MnFe3P2 (space group Pmc21, #26)
functional: r²SCAN
minimum Fe–P interatomic distance: 2.18 Å
minimum Mn–P interatomic distance: 2.47 Å

C7H3AgN2O6 (space group P21/c)
functional: r2SCAN+rVV10
minimum C–H interatomic distance: 1.08 Å
minimum O–N interatomic distance: 1.22 Å
minimum C–O interatomic distance: 1.25 Å
closest C–C contact distance: 1.38 Å
minimum Ag–O interatomic distance: 2.19 Å

Sc4Ir5Ga (space group P4/mmm)
functional: r²SCAN
minimum Ir–Ga interatomic distance: 2.67 Å
minimum Sc–Ir interatomic distance: 2.77 Å

Hf2RuAu (space group P4/mmm, #123)
functional: r²SCAN
minimum Hf–Ru interatomic distance: 2.80 Å
minimum Hf–Au interatomic distance: 2.95 Å

C26H18N6O12 (space group P-1, #2)
functional: r2SCAN+rVV10
minimum C–H interatomic distance: 1.08 Å
minimum H–N interatomic distance: 1.12 Å
minimum O–N interatomic distance: 1.22 Å
minimum C–O interatomic distance: 1.24 Å
closest C–C contact distance: 1.35 Å

Fe6AlGe (space group P4/mmm, #123)
functional: r²SCAN
closest Fe–Fe contact distance: 2.52 Å
minimum Fe–Ge interatomic distance: 2.52 Å
minimum Fe–Al interatomic distance: 2.53 Å

FeCoPd2 (space group Cm, #8)
functional: r²SCAN
minimum Fe–Co interatomic distance: 2.39 Å
minimum Fe–Pd interatomic distance: 2.60 Å
minimum Co–Pd interatomic distance: 2.61 Å

Cs3Cu2NpBr9 (space group C2/m, #12)
functional: r2SCAN+rVV10
minimum Cu–Br interatomic distance: 2.50 Å
minimum Np–Br interatomic distance: 2.81 Å
minimum Cs–Br interatomic distance: 3.66 Å

K3TlIn2Br6 (space group C2/m, #12)
functional: r2SCAN+rVV10
minimum K–Br interatomic distance: 3.25 Å
minimum In–Br interatomic distance: 3.31 Å
minimum Tl–Br interatomic distance: 3.32 Å

Sc4CoRh3 (space group Pmmm, #47)
functional: r²SCAN
minimum Sc–Co interatomic distance: 2.74 Å
minimum Sc–Rh interatomic distance: 2.77 Å

RbCaMnBr5 (space group C2/c, #15)
functional: r2SCAN+U+rVV10
minimum Mn–Br interatomic distance: 2.51 Å
minimum Ca–Br interatomic distance: 2.77 Å
minimum Rb–Br interatomic distance: 3.33 Å

K6Fe2O5 (space group Cm, #8)
functional: r2SCAN+U
minimum Fe–O interatomic distance: 1.85 Å
minimum K–O interatomic distance: 2.57 Å

Rb4HgAs2 (space group R-3m)
functional: r2SCAN+rVV10
minimum Hg–As interatomic distance: 2.48 Å
minimum Rb–As interatomic distance: 3.41 Å

Mg2NiSbO6 (space group P21/m, #11)
functional: r2SCAN+U
minimum Ni–O interatomic distance: 1.89 Å
minimum Sb–O interatomic distance: 1.94 Å
minimum Mg–O interatomic distance: 1.99 Å

Ba6Bi3Sb (space group P21/c)
functional: r2SCAN+rVV10
minimum Ba–Sb interatomic distance: 3.36 Å
minimum Ba–Bi interatomic distance: 3.40 Å

Hf2NbAu (space group P4/mmm)
functional: r²SCAN
minimum Hf–Nb interatomic distance: 2.92 Å
minimum Hf–Au interatomic distance: 2.96 Å

Co7Ru (space group Fm-3m, #225)
functional: r²SCAN
closest Co–Co contact distance: 2.53 Å
minimum Co–Ru interatomic distance: 2.53 Å

FrAuI2Cl (space group I4/mmm)
functional: r2SCAN+rVV10
minimum Au–Cl interatomic distance: 2.32 Å
minimum Au–I interatomic distance: 2.68 Å
minimum Fr–I interatomic distance: 4.04 Å

Rb2Na4Co2O5 (space group P42/mnm, #136)
functional: r2SCAN+U
minimum Co–O interatomic distance: 1.81 Å
minimum Na–O interatomic distance: 2.26 Å
minimum Rb–O interatomic distance: 2.77 Å

NiAsO4·H2O (space group C2/c, #15)
functional: r2SCAN+U
minimum H–O interatomic distance: 0.99 Å
minimum As–O interatomic distance: 1.69 Å
minimum Ni–O interatomic distance: 1.87 Å

Na6HCl5 (space group C2/m, #12)
functional: r²SCAN
minimum Na–H interatomic distance: 2.63 Å
minimum Na–Cl interatomic distance: 2.75 Å

Ga2O3 (space group R3m, #160)
functional: r²SCAN
minimum Ga–O interatomic distance: 1.81 Å

MnV4S8 (space group P63/mmc)
functional: r²SCAN
minimum V–S interatomic distance: 2.33 Å
minimum Mn–S interatomic distance: 2.50 Å

La3PdGa3Ge2 (space group P-62m, #189)
functional: r²SCAN
minimum Pd–Ga interatomic distance: 2.75 Å
minimum Ga–Ge interatomic distance: 2.93 Å
minimum La–Pd interatomic distance: 2.99 Å